- gaseous GeMeBr3, name: tribromo(methyl)germane: r²SCAN-D4//ωB97X-D3(BJ) (remark: not checked against measurements) vertical ionization energy 9.89 eV, adiabatic ionisation potential (AIP) 9.72 eV, electron affinity at the fixed neutral geometry 0.44 eV, adiabatic electron affinity 1.74 eV, anion vertical detachment energy 3.02 eV